compound  case  functional  remark  result
W(110) with a (2×1) overlayer of 0.5 ML O in threefold hollow sites  reaction H2 → H* + H*, surface cell area 1.13 nm², p = 10 Pa  transition-state theory on r2SCAN+rVV10  this method missed its lab check on barriers; assumes that the H is carried off; the saddle may be that of another motion; with estimated vibrations  base-10 logarithm of the per-site net rate in s⁻¹ at 150 °C, assuming no competing reactions 3.2; base-10 logarithm of the per-site net rate in s⁻¹ at 250 °C, assuming no competing reactions 3.3; base-10 logarithm of the per-site net rate in s⁻¹ at 350 °C, assuming no competing reactions 3.4; base-10 logarithm of the per-site net rate in s⁻¹ at 450 °C, assuming no competing reactions 3.5
diamond(111), with one H on each top C atom  reaction C-H* + MoO2Cl2 → C-MoO2Cl* + HCl (ligand exchange on a hydrogen-ended surface), lateral cell area of 0.88 nm²  HSE06-D3(BJ)//r2SCAN+rVV10 with a CCSD(T) cluster correction  not checked against measurements  desorption energy of the gaseous product 0.28 eV